* CrVF7 (Imma, #74): r²SCAN+U+rVV10 formation energy per atom -2.99 eV/atom
* Li8LuScTi4Te13 (P3m1, #156): DFT-r2SCAN formation energy per atom -1.10 eV/atom
* ScZrF7 (Cmcm, #63), (110) surface: r²SCAN+rVV10 surface formation energy 0.42 J/m^2
* PbGeTe2 (R3m, #160), NM calculation: r²SCAN+rVV10 atomic volume 30.6 Å^3/atom
* SrAg5Bi3 (P21/m, #11), NM calculation: DFT-r2SCAN computed band-gap energy 0.00 eV
* AgScMoO5 (P63/mmc, #194): DFT-r2SCAN atomic volume 15.8 Å^3/atom
* Y2Cu3As4 (P21/m, #11): r²SCAN+rVV10 magnetization M 0.00 μ_B/atom
* PdTiO2 (Pmma, #51): r²SCAN+U+rVV10 theoretical density 6.24 g/cm3, decomposition energy (negative if stable) 116 meV atom⁻¹, total DOS at the Fermi energy 0.34 per eV per atom